Computed values

With transition-state theory on HSE06-D3(BJ)//r²SCAN+rVV10, we obtain for the reaction Si-H* + B2H6 → Si-B2H5* + H2 on Si(100)-(2×1), with one H on each dimer atom (1.18 nm² cell, gas at 10 Pa) (remark: r2SCAN+rVV10 missed its lab check on sticking probabilities; a lower path may exist; other bonds change too) a log10 of the net rate per site in s⁻¹ at 150 °C, for this reaction in the absence of competing ones of -11.4, a log10 of the net rate per site in s⁻¹ at 250 °C, for this reaction in the absence of competing ones of -8.8, a log10 of the net rate per site in s⁻¹ at 350 °C, for this reaction in the absence of competing ones of -7.0 and a log10 of the net rate per site in s⁻¹ at 450 °C, for this reaction in the absence of competing ones of -5.6. Calculations on Co diffusing interstitially in niobium nitride (space group P-6m2) with r2SCAN yield a net Bader charge of the Co atom in the transition state of 0.00 e, a transition-state cobalt magnetic moment of 0.48 Bohr magnetons, a saddle-point relaxation volume of 18.8 Å^3, a minimum Co-N distance at the transition state of 1.73 Å and a minimum Co-Nb distance at the transition state of 2.00 Å. With scalar-relativistic r²SCAN, we obtain for a two-atom system of uncharged Li and Te in free space (lowest unrestricted SCF solution located) a N↑ − N↓ at 0.35 Å separation of 1, a N↑ − N↓ at 0.4 Å separation of 1, a N↑ − N↓ at 0.45 Å separation of 1, a N↑ − N↓ at 0.5 Å separation of 1, a N↑ − N↓ at 0.6 Å separation of 1 and a N↑ − N↓ at 0.7 Å separation of 1. Calculations on the reaction SiN(CH3)2* → N(CH3)2* + Si* on Si-terminated Mo3Si(110) with rev-vdW-DF2 yield a N-Si separation at the saddle point for the dissociating bond of 2.77 Å, a transition-state imaginary-mode wavenumber with immobile slab atoms, sign dropped of 131 cm⁻¹, a transition-state net Bader charge of the adsorbate of -0.75 e and a change in forward activation energy on including zero-point energy of -0.04 eV. Calculations on the reaction Si-O + CH3OH → Si-OCH3 + H-O of one molecule with one Si-O bond in amorphous SiO2 (at one 1.63 Å bond picked as typical, with the attacked Si bonded to 4 O, and the leaving O to 2 Si at an angle of 126° to the bond, at the transition state) with r²SCAN+rVV10 (remark: a learned potential made the glass; the highest of 2 saddles) yield an imaginary-mode wavenumber with the rest of the host held rigid of 439 cm⁻¹, a d(Si–O) between the attacked and leaving atoms of 1.86 Å, a distance between the attacked Si and the O of the molecule of 1.78 Å, a separation of the migrating hydrogen from the molecule-derived oxygen of 1.36 Å and a d(O_leaving–H_transferred) of 1.09 Å. Calculations on the gas-phase reaction AlH2(dmap) → AlH2 + dmap (dmap: 1-dimethylamino-2-propoxide) with optB88-vdW//PBE0-D3(BJ) (remark: not checked against measurements) yield a molar reaction enthalpy at 298 K of 512.0 kJ/mol. Calculations on a (Sc_Al)₂ complex at the 180° domain wall lying in the (21-30) plane of wurtzite AlN (IDB* with kinks 2.5 u.c. apart, migration step = shift of the existing kinks, q = 0, r1 = (0.333, 0.667, 0), r2 = (-0.667, -0.333, 0) (fractional, nonpolar parent cell), A_wall = 123 Å² per defect) with PBEsol on r²SCAN+rVV10 geometries (remark: not checked against measurements) yield a defect binding energy at the domain wall, where positive values favor binding of 0.069 eV and a magnitude of the defect energy difference between the two domains of 0.000 eV. Calculations on the gas-phase dissociative ionization e⁻ + LuF2 → LuF⁺ + F + 2 e⁻ with ωB97M-V//ωB97X-D3(BJ) (remark: not checked against measurements) yield an Eth (thermochemical, 0 K) of 12.92 eV. Calculations on a Zn atom (neighbours O at 1.90, 1.92, 1.95 and 2.12 Å; nearest metal Zn at 2.82 Å; 2.53 Å from the defect) at interstitial H (charge +1; as a hydroxyl; nearest metals Zn at 2.4 Å, Zn at 2.5 Å, In at 2.6 Å, Ga at 2.9 Å and In at 3.0 Å) in a-InGaZnO₄ (cooling rate 3 K/ps) with r²SCAN ΔSCF (remark: not checked against measurements; a learned potential made the glass; includes a lasting rearrangement of the glass; without the cell's charged background, about 0.2 eV higher per unit of positive charge) yield a Zn 2p chemical shift in binding energy, referenced to the average of all Zn sites in the defect-free film of 0.29 eV. With r2SCAN, we obtain for a Pt substitutional on Al (Pt_{Al}) in copper dialuminide (space group I4/mcm) (rich limits from the elemental reference phases or the onset of spontaneous vacancy formation, neglecting secondary compound phases) (remark: not checked against measurements) an E_sol(Pt), Cu-rich, μ_Pt = E_bulk(Pt) of -1.13 eV and an E_sol(Pt), Al-rich, μ_Pt = E_bulk(Pt) of -0.90 eV. With LDA, we obtain for a stack of MoS2, MoS2 and WS2 (bottom to top) in AbA BcB CbC stacking (sites lettered from the bottom, anions in capitals, strained to a common lattice) (remark: not checked against measurements) a vertical distance between the adjacent surface atomic planes of layers 1 and 2, counted from the bottom of 2.892 Å and a vertical distance between the adjacent surface atomic planes of layers 2 and 3, counted from the bottom of 2.935 Å. Calculations on Ru(CO)₂(NH₃)(g) dissociating to Ru(CO)(NH₃)(g) and CO(g) with B2GP-PLYP-D3(BJ)//ωB97X-D3(BJ) (remark: not checked against measurements) yield a bond dissociation energy at 0 K of 2.35 eV.